Calculated properties

When gaseous GeCl2(NCMe) (name: (acetonitrile)dichlorogermanium) is calculated with binary-encounter-Bethe (BEB) theory on Hartree-Fock orbitals with an ωB97M-V threshold (remark: not checked against measurements), the electron-impact ionisation rate coefficient for Maxwellian electrons at kT = 2 eV is 4.6e-16 m³/s, the electron-impact ionisation rate coefficient for Maxwellian electrons at kT = 3 eV is 3.7e-15 m³/s, the electron-impact ionisation rate coefficient for Maxwellian electrons at kT = 5 eV is 2.3e-14 m³/s and the electron-impact ionisation rate coefficient for Maxwellian electrons at kT = 10 eV is 1.2e-13 m³/s.